Simulation summary

formula & system & theory & remark & initial-state chemical shift of the O 1s binding energy from its mean in the defect-free film [eV] & O 1s BE shift (initial state only, same atom, defective minus pristine) [eV] \\
\hline
InGaZnO4 (amorphous) & O atom (bonded to 3 In; 3.04 Å from the defect) at an O vacancy holding one H (charge +1; as H on metal; the missing O was bonded to 2 In and 1 Ga; nearest metals Ga at 1.9 Å, In at 2.1 Å, In at 2.7 Å, In at 3.5 Å and In at 3.6 Å) & DFT-r2SCAN & not checked against measurements; a learned potential made the glass; without the cell's charged background, about 0.2 eV higher per unit of positive charge; with the core hole its sign may differ & -0.17 & 0.21 \\